Computed values

| compound | space group | case | functional | remark | result |
|---|---|---|---|---|---|
| MoOF4 + Zn → MoOF3 + ZnF reaction with all species adsorbed on Mo(110) | - | - | rev-vdW-DF2 | this method missed its lab check; only an estimate, as no saddle converged; further bonds break past the saddle | activation barrier from the separately adsorbed reactants 0.53 eV |
| one magnesium atom incorporated on the rhodium sublattice of RhAl at 0.2 Å below the Al/Rh-terminated (110) face | - | Mg shifts off the site during geometry optimization | RPBE on rescaled rev-vdW-DF2 geometries | the same calculation in rev-vdW-DF2 missed its lab check on pure metals | substitution energy (Mg taken from solid Mg, Rh returned to solid Rh) 1.02 eV; segregation energy (from the like site 4.3 Å deep, negative if this site is favored) -1.65 eV |
| electrode reaction [SnCl(OH)4(H2O)]⁻ + 2 H⁺ + 2 e⁻ = [SnCl(OH)2]⁻ + 3 H2O in water | - | - | ωB97M-V/SMD//B3LYP-D4 with 12 explicit outer waters | the method's mean absolute error on like measurements is 0.19 V | standard reduction potential vs SHE 0.09 V |
| Br atom loss on electron ionization of gas-phase SnH2Br (giving the loosely bound complex SnH2⁺ and 2e⁻) | - | - | ωB97M-V//ωB97X-D3(BJ) | not checked against measurements | thermochemical threshold energy at 0 K 9.97 eV |
| thermal ALD of RuAl on Al-terminated RuAl(100) from [RuCl2(CO)3]2, then Al(CH3)3 | - | doses: 10 Pa for 2 s then 100 Pa for 10 s, with 5 s purges | a mean-field microkinetic model on optB88-vdW//rev-vdW-DF2 (worse than guessing on published processes) | this model missed its lab check; growth from the precursor alone may be false; the model has no sink for the precursor's carbon, so any that stays limits growth; saturation is unsure, as dense layers rebuild the surface; growth, off the film's composition, with solid C favoured; the co-reactant alone keeps depositing its own metal | net Al growth per cycle (400 °C) 2.5 atoms/nm²; net Ru growth per cycle (400 °C) 0.20 atoms/nm² |
| stepped Rh(211) with one Rh atom at a depth of 2.2 Å replaced by Mo | - | - | rev-vdW-DF2 | - | height of Mo above the clean surface's top atoms -2.15 Å; displacement of Mo from the lattice site 0.09 Å; distance from Mo to the nearest Rh 2.55 Å; Bader charge of Mo 1.01 e; largest displacement of a host atom 0.04 Å |
| reaction Ti(CH3)2Cp2(g) + 2 SiH4(g) → TiSi2(s) + 6 C2H4(g) | - | - | rev-vdW-DF2 | this method missed its lab check, putting depositions too far uphill | electronic reaction energy 0.59 eV; reaction free energy with each gas at 1 bar (200 °C) -1.46 eV; reaction free energy with each gas at 1 bar (300 °C) -1.96 eV; reaction free energy with each gas at 1 bar (400 °C) -2.45 eV |
| gas-phase addition reaction of WO2Cl2 with HCHO giving W(HCOO)(OH)Cl2 | - | - | transition-state theory with Eckart tunneling on ωB97M-V//ωB97X-D3(BJ) | not checked against measurements; needs a change of spin, so may be far slower; may be far slower at low pressure; a path in another spin may be far faster; strong spin-orbit coupling is left out | log10 of the reaction probability per collision (100 °C, singlet path, high-pressure limit) -34.6; log10 of the reaction probability per collision (200 °C, singlet path, high-pressure limit) -29.1; log10 of the reaction probability per collision (300 °C, singlet path, high-pressure limit) -25.2; log10 of the reaction probability per collision (400 °C, singlet path, high-pressure limit) -22.4 |
| gas-phase dissociation ReO2(NMe2)⁺ → ReO(NMe2)⁺ + O | - | - | ωB97M-V//ωB97X-D3(BJ) | not checked against measurements | dissociation energy at 0 K 6.12 eV |
| diamond cubic Si | Fd-3m | Pt on Si's site next to interstitial Na, net spin 1 μB at charge 0 and 0 μB at charge -1 | r²SCAN + one-dimensional multiphonon theory with HSE06 coupling | the spin is unsure; such values missed their lab check badly, and real capture can be far faster | direct multiphonon capture cross-section at 300 K (electron capture at charge 0) 1.1e-15 cm² |
| ordered Hf0.5Zr0.5O2 | Pc, monoclinic | F-N pair (F_O–N_O), ordered alloy, ground-state structure in each charge state | r2SCAN | the supercell may bias an open shell's anisotropy; not checked against measurements | slope of the formation energy with tensile biaxial strain in the (001) plane (charge -1, Fermi level at the valence band top) -35 meV/%; slope of the formation energy with tensile strain under uniaxial stress along [100] (charge -1, Fermi level at the valence band top) 27 meV/% |
| dissociative ionization of gaseous Mo(CO)2(N2) to Mo(CO)(N2)⁺ + CO + 2e⁻ by electron impact | - | - | PBE0-D3(BJ)//ωB97X-D3(BJ) | not checked against measurements | thermochemical threshold energy at 0 K 8.87 eV |